Q: What does LAK on r2SCAN geometries give for an O atom (bonded to 3 Ga; to 4 Ga without the defect; 3.62 Å from the defect) at interstitial H (charge +1; as a hydroxyl; nearest metals Ga at 2.5 Å, Ga at 2.6 Å, Ga at 2.6 Å, Ga at 2.7 Å and Ga at 3.3 Å) in amorphous GaZnO_x (Ga/Zn = 5/1) (remark: such values missed their lab check; a learned potential made the glass; includes a lasting rearrangement of the glass)?
A: The oxygen-17 quadrupolar coupling C_Q is 3.93 MHz.

Task: estimate the ωB97M-V without VV10//ωB97X-D3(BJ) result for gaseous LaCp2Br (name: bromobis(cyclopentadienyl)lanthanum) (remark: not checked against measurements).
Answer: rotationally averaged electronic polarisability in the static limit 25.2 Å^3

Task: estimate the r2SCAN meta-GGA result for a vanadium dopant on a Ta site in hexagonal Si₂Ta (space group #180) (element-rich limits at μ_i = μ_i(pure element) or where a vacancy formation energy reaches zero, other compounds neglected) (remark: not checked against measurements).
Answer: heat of solution of bulk vanadium at the Ta-rich limit 0.22 eV and heat of solution of bulk vanadium at the Si-rich limit -1.16 eV

Task: estimate the HSE06-D3(BJ)//r2SCAN+rVV10 result for the reaction O-H* + (O)2Zr(NEtMe)2* → (O)3Zr(NEtMe)* + HNEtMe (later ligand exchange; following O-H* + Zr(NEtMe)4 → O-Zr(NEtMe)3* + HNEtMe and then O-H* + O-Zr(NEtMe)3* → (O)2Zr(NEtMe)2* + HNEtMe; the grafted Zr is bonded to two O of the surface) on amorphous SiO₂ with 4.1 × 10¹⁴ OH groups/cm² (simulation cell of area 1.45 nm²) (remark: not checked against measurements; one patch of a glass that a learned potential made).
Answer: reaction energy, separated-product limit, at the best site found 0.28 eV

Task: estimate the r2SCAN+rVV10 result for Mg and Si co-doped wurtzite AlN (8.33% and 8.33% of cation sites, respectively) ((0001) film under -3% biaxial strain, one quasirandom Al₄₀Mg₄Si₄N₄₈ supercell, lowest of the unconstrained polarization-reversal paths found, 48 f.u. reversed).
Answer: transition-state volume per cation 20.38 Å^3, axial ratio c/a of the saddle-point configuration 1.716 and calculated band gap (at the transition state) 3.99 eV

Q: What does r2SCAN+rVV10 give for the band of the symmetric Ge-H stretch of GeH3 bonded to Si (2 modes per cell) at the reacting site after the step Ge2H6(g) → GeH3* + GeH3* (at two neighbouring top atoms (bare Si and bare Si)) on otherwise H-covered Si(111) (1.2 nm² cell) (remark: not checked against measurements; the product may have lower forms)?
A: The IR intensity per cell from the dynamic dipole normal to the surface is 53 km/mol.

Task: estimate the r2SCAN on r2SCAN+rVV10 geometries result for a surface O atom (bonded to H and Hf, and to Fe of the adsorbate; accepting an H bond from O; 0.1 Å above the adsorbate-free surface's top heavy atom) beside the adsorbed product of the step Fe(CO)5 → Fe(CO)4* + CO on monoclinic HfO₂(1̄11) hydroxylated to 2.3 bridged and 2.3 terminal OH groups/nm² (adsorbed at a surface density of 0.76 × 10¹⁴ per cm²) (remark: the product may have lower forms).
Answer: ground-state partial charge on O from Bader analysis -1.25 e

Q: What does HSE06 hybrid DFT give for V_O+F near the SiO₂/relaxed Si₀.₅Ge₀.₅(001) interface (z = 0.0 Å into amorphous SiO₂, with z = 0 at interface 1) (remark: one site in one model; its depth differs with its charge; not checked against measurements)?
A: The E_bind(F) w.r.t. F_i 8.8 Å into Si₀.₅Ge₀.₅, positive if bound, E_F at CBM(Si₀.₅Ge₀.₅) is 1.03 eV.

Task: estimate the r2SCAN meta-GGA result for an In atom (bonded to 6 O; 3.28 Å from the defect) at an O vacancy holding one H (charge -1; as H on metal; the missing O was bonded to 4 In; nearest metals In at 2.0 Å, In at 2.0 Å, In at 2.5 Å, In at 2.5 Å and Zn at 3.4 Å) in amorphous In-Ga-Zn oxide (In:Ga:Zn = 10:1:1) (remark: not checked against measurements; a learned potential made the glass; it may ionize in a larger cell; metals trap two of the electrons, and in HSE06 such forms are almost never as stable as charge +1; without the cell's charged background, about 0.2 eV higher per unit of positive charge; with the core hole its sign may differ).
Answer: initial-state ΔBE(In 1s) vs. the In mean in the defect-free film 0.04 eV and initial-state ΔBE(In 1s) vs. the same atom without the defect 0.07 eV

Task: estimate the r2SCAN+rVV10 on rescaled rev-vdW-DF2 geometries result for one Pt atom filling a single Al vacancy in the top atomic layer of the Al-terminated (100) facet of NiAl (remark: the same calculation in rev-vdW-DF2 missed its lab check on pure metals; the clean slab may be magnetic).
Answer: substitutional energy of Pt at the Al site (μ_Pt and μ_Al from the pure solids) -0.79 eV

Task: estimate the HSE06 hybrid DFT result for N on O's site near the interface of Al2O3 on Al0.25Ga0.75N(0001) (1.0 Å into the amorphous Al2O3 from interface 1, the Ga face, (0001), of Al0.25Ga0.75N against Al2O3, at a site bonded to 2 Al + 1 Ga) (remark: one site in one model; this method missed its lab check).
Answer: isotropic 14N hyperfine splitting constant of the atom bearing the most spin density, in the 0 charge state 30.2 MHz

Task: estimate the r2SCAN meta-GGA result for an In atom (bonded to 6 O; to 5 O without the defect; 2.77 Å from the defect) at an O vacancy (charge +2; the missing O was bonded to 2 Ga; nearest metals Ga at 1.9 Å, Ga at 2.7 Å, Ga at 2.8 Å, In at 2.8 Å and Ga at 3.1 Å) in amorphous InGaO_x (In/Ga = 1/2) (remark: such values missed their lab check, which had only other elements; a learned potential made the glass).
Answer: nuclear quadrupole interaction constant C_Q(¹¹⁵In) 118 MHz and asymmetry η_Q of the quadrupole coupling tensor 0.75

Task: estimate the r2SCAN meta-GGA result for aluminum substituted on a Ti site at the CSL interface between C54-type TiSi₂(001) and bcc Ta(110) (most stable site, one solute atom per 1.18 nm², matched at 6:15 surface cells, rotated by 10.7°, Ta strained by 1.6% and 0.2%, with a the shortest axis and c the longest) (remark: an idealized interface, with no sites tried inside the Ta).
Answer: shortest Al–Si interatomic distance involving the solute 2.51 Å, shortest Al–Ta interatomic distance involving the solute 2.71 Å, shortest Al–Ti interatomic distance involving the solute 2.88 Å, net atomic charge of the Al solute (Bader) 1.21 e and Voronoi volume of the Al solute 16.1 Å^3

Task: estimate the HSE06 hybrid DFT result for Cl on O's site next to Mg on Zr's site in monoclinic ZrO2 (space group P21/c) (charge 0, spin 1/2, on the O site with 3 Zr at a mean 2.09 Å, about C1 symmetry, nucleus: Zr with 7 O at 2.05 to 2.33 Å, 2.15 Å from the atom with the most spin) (remark: this charge is never the stable one; the isotropic part is numerically unsure by about 3 MHz; the isotropic part lacks core polarization).
Answer: ⁹¹Zr isotropic hyperfine coupling constant 10.7 MHz

Q: What does r2SCAN meta-GGA give for a Mn interstitial defect in hafnon (HfO₄Si) (in the lowest-energy configuration along its migration path) (remark: the supercell may bias an open shell's anisotropy; not checked against measurements)?
A: The P_min (q = +3, E_F at VBM), lowest principal value of the elastic dipole tensor P_ij (P > 0 for expansion) is 12.5 eV, the elastic dipole tensor, middle principal component, q = +3, E_F at VBM, positive if the defect expands the lattice is 14.4 eV and the elastic dipole tensor, max. principal value (q = +3, E_F at VBM, > 0 for expansion) is 21.8 eV.

Q: What does harmonic transition-state theory on rev-vdW-DF2 give for the surface reaction Si₂H₆(ads) → 2 SiH₃(ads) on Ru(0001) with 2.5 preadsorbed acetylacetonate ligands per nm² (1.59 nm² cell, acac: acetylacetonate) (remark: this method missed its lab check on clean surfaces' barriers)?
A: The log10 of the reverse rate coefficient in s⁻¹ per surface site at 300 °C, for unit coverages of the reacting species is 5.5.

Task: estimate the PW6B95-D3(BJ)//ωB97X-D3(BJ) result for the product complex of the gas-phase protolysis Ru(Me-amd)2(CO)2 + HCOOH → Ru(Me-amd)(HCOO)(CO)2 + HMe-amd (singlet; HMe-amd: N,N'-dimethylacetamidine, Me-amd: N,N'-dimethylacetamidinate) (remark: not checked against measurements).
Answer: ΔH_298 with respect to the isolated reactants -100.4 kJ/mol

Q: What does BEEF-vdW on rev-vdW-DF2 geometries give for an ordered monolayer of the alcohol C10H5F17O (R-OH → RO* + ½ H2, R = 1H,1H,2H,2H-perfluorodecyl) on pristine (0001) facet of Co (1-molecule cell, 2.72 molecules/nm²) (remark: not checked against measurements)?
A: The ΔE_rxn per molecule (vs uncoated surface + gas, negative if favourable) is -1.20 eV and the bare-surface work function Φ_0 is 5.14 eV.

Task: estimate the LAK on r2SCAN geometries result for an O atom (bonded to 1 In, 1 Ga and 2 Zn; 2.64 Å from the defect) at an O vacancy holding one H (charge -1; as H on metal; the missing O was bonded to 3 In and 1 Zn; nearest metals In at 2.0 Å, Zn at 2.4 Å, In at 2.4 Å, In at 2.5 Å and Zn at 2.9 Å) in a-InGaZnO (In:Ga:Zn = 2:1:3) (remark: such values missed their lab check; a learned potential made the glass; metals trap two of the electrons, and in HSE06 such forms are almost never as stable as charge +1; includes a lasting rearrangement of the glass).
Answer: oxygen-17 quadrupolar coupling C_Q 1.51 MHz

Q: What does r2SCAN+rVV10 give for the etch step (*Ge)2(*GeF)GeF + F(g) → (*Ge)(*GeF)GeF2 + *Ge• (F• breaking the Ge-Ge back bond) on Ge(100)-(2×1):F with one F on each dimer atom (cell area 1.28 nm²) (remark: not checked against measurements; a structure isn't fully relaxed; its electronic state is in doubt)?
A: The product energy with respect to the separated reactants is -3.10 eV.

Q: What does PBE0-D3(BJ)//ωB97X-D3(BJ) give for the product complex of the gas-phase reaction Ru(cyclo[CHCHCHCHN])(EtCp) + Si(O)(OSiH3)3 → Ru(cyclo[C(CHCH3)CHCHCHCH])(cyclo[CHCHCHCHN]) + Si(OH)(OSiH3)3 (doublet; second reactant: a molecular model of a non-bridging oxygen, which is an Si-O radical; surface modeled: silica) (remark: not checked against measurements)?
A: The ΔH_298 with respect to the isolated reactants is -197.8 kJ/mol.

Task: estimate the RPBE on rescaled rev-vdW-DF2 geometries result for the Si-terminated (021) surface of C49-TiSi₂ containing one Mo-on-Ti point defect at a depth of 1.3 Å (axes a < c < b) (remark: the same calculation in rev-vdW-DF2 missed its lab check on pure metals; the real surface would probably be partly covered by its own adatoms).
Answer: substitutional energy of Mo at the Ti site (μ_Mo and μ_Ti from the pure solids) 0.75 eV and segregation energy relative to the equivalent site 4.5 Å below the surface (negative if this site is favored) -0.19 eV

Q: What does DFT-LDA give for ZrO₂ in the polar orthorhombic phase (space group Pca2_1, No. 29) with uncompensated V_O on 3.12% of O sites (in its most stable orientation for a coherent match to the (001) plane of the polar polymorph under 0% biaxial strain, Zr₃₂O₆₂ supercell) (remark: not checked against measurements)?
A: The minimum pseudocubic lattice parameter is 5.015 Å, the middle pseudocubic lattice parameter is 5.017 Å and the largest of the three pseudocubic cell lengths is 5.212 Å.

Q: What does HSE06 ΔSCF on r2SCAN geometries give for an O atom (of a hydroxyl; neighbours In at 2.09 Å (which has 6 O), In at 2.23 Å (5 O); H at 0.980 Å; 0.98 Å from the defect) at interstitial H (charge -1; as a hydroxyl; nearest metals Ga at 2.4 Å, In at 2.5 Å, In at 2.6 Å, Ga at 2.6 Å and Ga at 2.8 Å) in amorphous InGaO_x (In/Ga = 1/1) (remark: a learned potential made the glass; it may ionize in a larger cell; metals trap two of the electrons, and in HSE06 such forms are almost never as stable as charge +1; includes a lasting rearrangement of the glass; without the cell's charged background, about 0.2 eV higher per unit of positive charge)?
A: The core-electron binding energy shift ΔCEBE of O 1s from the O mean in the defect-free film is 0.08 eV.

Task: estimate the B3LYP-D4/C-PCM result for the Si(GeH₃)₂(OH)-GeH₃ cluster model of SiGe at the first transition state of silicon–germanium bond scission by NH₂O⁻ in water (3 further explicit waters, etchant at 1 mol/L, associative path; at this point: Si-O forms and H transfer).
Answer: r(Si–Ge_leaving) 2.396 Å, abs(ν_imag) 109 cm^-1, Si-O distance (forming bond) 2.405 Å and attack angle relative to the bond to the leaving group 82 degrees

Task: estimate the CCSD(T)//ωB97X-D3(BJ) result for the gas-phase dissociative ionization e⁻ + AlMe(acac) → AlMe + acac⁺ (rearranged) + 2 e⁻ (acac: acetylacetonato) (remark: not checked against measurements).
Answer: reaction threshold energy from thermochemistry at 0 K 12.38 eV

Task: estimate the ωB97M-V/SMD//B3LYP-D4 result for the aqueous SiH₂(GeH₃)-OH + HF reaction (Si–O cleavage, SiGe cluster model) (microsolvated by 3 extra waters, 1 mol/L etchant, associative route) (remark: this method missed its lab check).
Answer: overall free-energy barrier ΔG‡ (25 °C, largest climb from the reactants or any earlier minimum) 58.0 kJ/mol, per-bond log10 TST rate (rate in s⁻¹) for 1 M etchant at T = 25 °C 2.6 and decimal logarithm of the second-order Eyring rate coefficient per bond in dm³ mol⁻¹ s⁻¹ at 25 °C and infinite dilution 2.6

Task: estimate the rev-vdW-DF2 result for a layer of adsorbed COD on the Rh(100) slab (1.16 nm² cell, cod: 1,5-cyclooctadiene).
Answer: Φ at 0.9 adsorbates per nm² 4.41 eV, mean Bader partial charge summed over each adsorbate, at 0.9 adsorbates per square nanometer -0.15 e, Φ at 1.7 adsorbates per nm² 3.92 eV, mean Bader partial charge summed over each adsorbate, at 1.7 adsorbates per square nanometer -0.24 e, Φ at 3.4 adsorbates per nm² 4.17 eV and mean Bader partial charge summed over each adsorbate, at 3.4 adsorbates per square nanometer -0.17 e

Q: What does HSE06 hybrid DFT give for Ca on Ga's site next to Ca on Ga's site in wurtzite GaN (space group P63mc) (charge -1, spin 1/2, about Cs symmetry, nucleus: Ga with 4 N at 1.94 to 1.95 Å, 4.49 Å from the atom with the most spin, mean of 2 alike)?
A: The nuclear quadrupole coupling constant (NQCC) of gallium-69 is -3.09 MHz, the asymmetry of the EFG tensor is 0.65 and the site spin magnetisation (Voronoi-cell integration) is 0.000 electrons.

Task: estimate the transition-state theory on RPBE//r2SCAN+rVV10 result for the etch step CF3I(g) → CF3 (on 1 O and 2 Sr) + I (on 2 Sr), with the surface's Ti-O, Sr-O and Sr-O parted (CF3I breaking its C-I bond) on pristine tetragonal SrTiO₃(001) with SrO termination (cell area 1.21 nm²) (remark: not checked against measurements).
Answer: log10 of the rate per empty site in s⁻¹ for gas-phase reactant at 1 Torr crossing the barrier at 250 °C -12.3, log10 of the rate per empty site in s⁻¹ for gas-phase reactant at 1 Torr crossing the barrier at 600 °C -6.5, log10 of the first-order rate constant in s⁻¹ for reaction of the adsorbed reactant at 25 °C -19.5, log10 of the first-order rate constant in s⁻¹ for reaction of the adsorbed reactant at 250 °C -5.6 and log10 of the first-order rate constant in s⁻¹ for reaction of the adsorbed reactant at 600 °C 1.8

Q: What does r2SCAN meta-GGA give for N substituting for O near the a-Al₂O₃/a-InGa₃Zn₂O₈ interface (mixed Al/Ga coordination (2 Al, 1 Ga), 1.8 Å inside a-Al₂O₃ from interface 1) (remark: one site in one model; shallow levels aren't counted; includes a wider rearrangement of the stack; a more oxidized form may be more stable)?
A: The preferred charge state for a Fermi level at the valence band top of amorphous InGa₃Zn₂O₈ is 3 e and the q(E_F = E_CBM), a-InGa₃Zn₂O₈ is -1 e.

Q: What does HSE06-D3(BJ)//r2SCAN+rVV10 give for the reaction Zr* + 4 F* + SiH4(g) → ZrHF3(g) + SiH3F(g) at the added Zr atom (originally bonded to 6 F) on β-ZrF₄(100) bearing one additional ZrF₄ unit (cell area 1.54 nm²) (remark: r2SCAN+rVV10 missed its lab check on which materials etch)?
A: The total reaction energy per atom removed is 2.70 eV.